Within HSE06, a neutral Ba self-interstitial in BaCuAs in P2₁3 (24-atom cell, from the pure elements) (remark: doubtful: it includes the strain energy of another functional's geometry) is found to have a formation energy of 4.34 eV.
The (010) surface of MgHf2O5 in Cmcm (10.3 Å film) was studied in LAK (remark: doubtful: it includes the strain energy of another functional's geometry), where its surface energy equals 2.00 J/m².
Within HSE06, Se on the S site (site 1 of 2) in BaTi₄S₈ in R3̄m (12.5% Se) is found to have a density of states within about 0.4 eV of the Fermi level of 0.395 states/eV per atom.
Within PET-OMat-S (machine-learned potential), a neutral N vacancy defect (next to 3 Ti, 2 V and 1 Zr) in ZrTi₄VN₆ in P1 (36-atom cell, from the pure elements) is found to have a formation energy of 2.34 eV.
Within LDA, a neutral La vacancy defect (next to 7 Ga and 4 La) in La₃Ga₃Al in P1̄ (28-atom cell, from the pure elements) (remark: doubtful: it includes the strain energy of another functional's geometry) is found to have a formation energy of 2.95 eV.
Within HSE06, Hf₂MoZn₂ in Cmmm is found to have a calculated band gap of 0.00 eV.
Within r2SCAN+D3(BJ)-ATM, a neutral As vacancy defect (site 1 of 4) in In₄Al₃As₄Sb₃ in R3m (42-atom cell) is found to have a calculated gap between filled and empty levels of 0.000 eV.
Within r²SCAN, a neutral Mg vacancy defect in MgVCo₂ in P4/mmm (32-atom cell, from the pure elements) (remark: doubtful) is found to have a formation energy of 2.72 eV.
The (001) facet of CaZn₃Ge₂ in C2/m (13.5 Å film) was studied in r2SCAN+SOC, where its density of states within about 0.2 eV of the Fermi level equals 0.249 states/eV per atom.
The (001) facet of Pt₄Cu₅Al in P1̄ (11.5 Å film) was studied in PBEsol, where its surface energy equals 2.06 J/m².
Neutral antisite As on the Bi sublattice in Pd₅BiAs in P4/mmm (28-atom cell) was studied in PBEsol, where its density of states within about 0.4 eV of the Fermi level equals 0.534 states/eV per atom.
ordered CsLiCd₀.₅Hg₀.₅Se₂ in C222 was studied in PBEsol, where its formation energy equals -0.99 eV per atom.
Within r²SCAN, Ta₃Nb₄N₇ in P3m1 is found to have a lattice constant a of 2.946 Å and a lattice constant c of 20.16 Å.
Within rVV10, the (001) facet of MgGaAs in C2 (22.5 Å film) is found to have a density of states within about 0.2 eV of the Fermi level of 0.028 states/eV per atom.
The (101) facet of Tb₂O₂Te in I4/mmm (3.7 Å film) was studied in PBEsol, where its mean distance to the nearest neighbour equals 2.289 Å, its distance between the film's outermost nuclei equals 2.052 Å and its shortest distance between two atoms equals 2.107 Å.
Sc substituting for Pt in PtN2 in Pa-3 (1 in 8) was studied in r²SCAN, where its lattice constant a equals 4.874 Å, its mean distance from the doped site to its 6 nearest neighbours equals 2.181 Å and its change in volume per atom equals 2.839 %.